First-principles data

Crystal	Symmetry	System	Method	Remark	Result
amorphous Ga-Zn oxide (Ga:Zn = 2:1)	-	Ga atom (bonded to 4 O; 3.27 Å from the defect) at an O vacancy (charge +2; the missing O was bonded to 3 Ga; nearest metals Ga at 2.2 Å, Ga at 2.2 Å, Ga at 2.8 Å, Ga at 3.3 Å and Zn at 3.4 Å)	LAK on r2SCAN geometries	such values missed their lab check; a learned potential made the glass; includes a lasting rearrangement of the glass	gallium-71 quadrupolar coupling C_Q 19.1 MHz
Mo	Im-3m, no. 229	freestanding [110]-oriented nanowire, 0.6 nm in diameter,, 8 atoms in one repeat length	PBEsol on rescaled r2SCAN geometries	functionals differ widely on its moments	largest local magnetic moment on any atom 0.00 μB
one Mn atom on free-standing monolayer 1H-WSe2 with two neighbouring empty Se columns	-	where it lands, in a periodic sheet of 77 atoms	r2SCAN+rVV10	-	highest occupied level relative to vacuum on the atom side -4.98 eV; LUMO energy relative to the vacuum level on the atom's side -4.34 eV
Rh	Fm-3m	Ga on Rh's site at the top of the slip by 1/6[11-2] on (111)	PBEsol on r2SCAN geometries	not checked against measurements	E_seg at the site nearest the fault plane, negative for binding -0.128 eV
protonolysis reaction SiH2Cl2(g) + H2O2(g) → SiH2ClOOH(g) + HCl(g)	-	-	CCSD(T)//ωB97X-D3(BJ)	-	enthalpy change of the reaction at 298 K -3.3 kJ mol⁻¹
CH2C(CH)O(ads) → CH2C(C)O(ads) + H(ads) on the Pt(111) surface	-	-	RPBE//rev-vdW-DF2	not checked against measurements	Δ_rE for separately adsorbed species 0.03 eV
e + ReO3Cl → Cl + ReO3+ + 2e (dissociative ionization, gas phase)	-	-	ωB97M-V//ωB97X-D3(BJ)	not checked against measurements	thermochemical onset at 0 K 14.83 eV
Ru	P6_3/mmc, no. 194	atomic Cl_ads on the (0001) face, unreconstructed vicinal (01-19) surface, close-packed B steps (triangular microfacet) alternating with A steps, mean terrace width 10.5 Å, Cl adsorbed in an hcp hollow site at the terrace center, bound to 3 terrace Ru atoms, one Cl per 8.1 Å of step length	GGA-PBEsol	converged only to about 0.04 eV	work function change relative to the clean surface -0.08 eV
gas-phase dissociative ionization e⁻ + TiF4(PMe3) → TiF3(PMe3)⁺ + F + 2 e⁻	-	-	r2SCAN-D4//ωB97X-D3(BJ)	not checked against measurements	thermochemical onset at 0 K 11.86 eV
gaseous zirconium tetrachloride (ZrCl4)	-	Cl atom (bonded to Zr; one of 4 alike), one molecule in free space	PBEsol ΔSCF on r2SCAN+rVV10 geometries	its lab check passed, but lacked some of these elements	Cl 2p3/2 ionization potential (IP, relative to vacuum, aligned to one experimental line) 206.01 eV; Cl 2p3/2 core-level shift (CLS) from the line of Cl bound to H in gas-phase HCl -1.38 eV
Al	Fm-3m, no. 225	(111) cleavage, cut across the 2.30 Å interlayer gap	r²SCAN	-	rigid decohesion energy at an opening of 0.15 Å 0.067 J m⁻²; rigid decohesion energy at an opening of 0.3 Å 0.222 J m⁻²; rigid decohesion energy at an opening of 0.45 Å 0.417 J m⁻²; rigid decohesion energy at an opening of 0.49 Å 0.472 J m⁻²; rigid decohesion energy at an opening of 0.6 Å 0.621 J m⁻²; rigid decohesion energy at an opening of 0.8 Å 0.870 J m⁻²
the gas-phase dissociation GaCl3(NCMe) → GaCl3 + MeCN	-	NCMe: acetonitrile	PBE0-D3(BJ)//ωB97X-D3(BJ)	not checked against measurements	bond strength (BDE, 0 K) 0.91 eV